{"compound": "rocksalt magnesium sulphide", "space_group": "No. 225", "method": "r²SCAN", "energy relative to the zinc blende structure [meV/atom]": -31.45}